Q: What does DFT-PBEsol give for GeSb2Se4 (space group R-3m) (remark: doubtful)?
A: The D(E) averaged from about 0.2 eV below to about 0.2 eV above EF is 0.346 states/eV per atom.

Task: estimate the DFT-PBE result for the (010) surface of Pt4GeSi (space group C2/m) (t_film = 4.0 Å).
Answer: D(E) averaged from about 0.2 eV below to about 0.2 eV above EF 0.505 states/eV per atom

Task: estimate the DFT-PBEsol result for L12 LuGa3.
Answer: D(E) averaged from about 0.2 eV below to about 0.2 eV above EF 0.384 states/eV per atom

Task: estimate the DFT (LDA) result for AuCuAl2 (space group P2_1/m).
Answer: D(E) averaged from about 0.2 eV below to about 0.2 eV above EF 0.230 states/eV per atom

Task: estimate the DFT-PBE result for a thin (010)-oriented layer of NbWO4 (t_film ≈ 11 Å, surface ∥ parent {110}_tet, Se replacing the outermost O).
Answer: D(E) averaged from about 0.2 eV below to about 0.2 eV above EF 0.696 states/eV per atom

Q: What does DFT-PBE give for the (100) surface of iridium dioxide (space group P4_2/mnm) (t_film = 11.4 Å)?
A: The D(E) averaged from about 0.2 eV below to about 0.2 eV above EF is 0.831 states/eV per atom.

Task: estimate the DFT-PBEsol result for a thin (111)-oriented layer of cerium trialuminide (about 10 Å thick, with yttrium in place of the outermost cerium).
Answer: D(E) averaged from about 0.2 eV below to about 0.2 eV above EF 1.094 states/eV per atom

Task: estimate the DFT-PBE result for a thin (001)-oriented layer of manganese aluminum germanide (about 12 Å thick, with indium in place of the outermost aluminum).
Answer: D(E) averaged from about 0.2 eV below to about 0.2 eV above EF 0.480 states/eV per atom, spin polarisation near the Fermi level -17.88 % and highest spin magnetic moment among all atomic sites 1.854 Bohr magnetons

Task: estimate the DFT-PBE result for Mg3NiC4 (space group Immm).
Answer: D(E) averaged from about 0.2 eV below to about 0.2 eV above EF 0.320 states/eV per atom

Q: What does PW91 give for a thin (100)-oriented layer of Cs2NF (approximately 7 Å thick, indexed in the ordered unit cell, with K on the outermost Cs sites)?
A: The D(E) averaged from about 0.2 eV below to about 0.2 eV above EF is 0.911 states/eV per atom.

Task: estimate the vdW-DF2 result for the (110) surface of B2 CoTi (space group Pm-3m) (6.3 Å film).
Answer: D(E) averaged from about 0.2 eV below to about 0.2 eV above EF 0.752 states/eV per atom, spin polarisation near the Fermi level 4.81 % and highest spin magnetic moment among all atomic sites 0.474 Bohr magnetons

Q: What does DFT-PBEsol give for TaPbSe2 (space group P-6m2)?
A: The D(E) averaged from about 0.2 eV below to about 0.2 eV above EF is 0.408 states/eV per atom and the mean Fermi speed is 5.172 10⁵ m/s.

Task: estimate the DFT-PBEsol result for the (100) surface of Co2HfSi2 (space group I4/mmm) (t_film = 3.7 Å).
Answer: D(E) averaged from about 0.2 eV below to about 0.2 eV above EF 0.836 states/eV per atom

Task: estimate the DFT-PBEsol result for the (11-20) surface of AlB2-type scandium diboride (t_film = 7.8 Å).
Answer: D(E) averaged from about 0.2 eV below to about 0.2 eV above EF 0.356 states/eV per atom

Task: estimate the DFT (LDA) result for Au2Cu (space group P-3m1).
Answer: D(E) averaged from about 0.2 eV below to about 0.2 eV above EF 0.280 states/eV per atom and mean Fermi speed 11.46 10⁵ m/s

Task: estimate the DFT-r2SCAN result for PdAu (space group P4/nmm) (remark: doubtful).
Answer: D(E) averaged from about 0.2 eV below to about 0.2 eV above EF 0.744 states/eV per atom

Task: estimate the DFT-PBE result for BiPd (space group P6_3/mmc).
Answer: D(E) averaged from about 0.2 eV below to about 0.2 eV above EF 0.472 states/eV per atom and mean Fermi speed 8.653 10⁵ m/s

Q: What does DFT-PBEsol give for the (110) surface of SrCd (space group Pm-3m) (11.2 Å film)?
A: The D(E) averaged from about 0.2 eV below to about 0.2 eV above EF is 0.928 states/eV per atom.

Task: estimate the DFT-PBE result for the (110) surface of CoNiSi2 (space group P4/mmm) (t_film = 9.8 Å).
Answer: D(E) averaged from about 0.2 eV below to about 0.2 eV above EF 0.575 states/eV per atom

Q: What does DFT-PBEsol give for the (110) surface of Sn3Si (space group I-42d) (5.6 Å film)?
A: The D(E) averaged from about 0.2 eV below to about 0.2 eV above EF is 0.505 states/eV per atom.

Task: estimate the vdW-DF-cx result for the (001) surface of B20 nickel monosilicide (t_film = 4.5 Å).
Answer: D(E) averaged from about 0.2 eV below to about 0.2 eV above EF 0.405 states/eV per atom

Task: estimate the DFT-PBE result for a (001) film of TiSe (about 9 Å thick, with S for the outermost Se).
Answer: D(E) averaged from about 0.2 eV below to about 0.2 eV above EF 1.009 states/eV per atom, spin polarisation near the Fermi level 23.70 % and highest spin magnetic moment among all atomic sites 0.594 Bohr magnetons

Q: What does DFT-PBEsol give for the (110) surface of HfTiC2 (space group P4/mmm) (t_film = 8.9 Å)?
A: The D(E) averaged from about 0.2 eV below to about 0.2 eV above EF is 0.176 states/eV per atom.

Q: What does DFT-PBE give for the (100) surface of LaRhSi3 (space group I4mm) (t_film = 8.5 Å) (remark: doubtful: the k-mesh, or the interpolation on it, may be too coarse)?
A: The D(E) averaged from about 0.2 eV below to about 0.2 eV above EF is 0.453 states/eV per atom.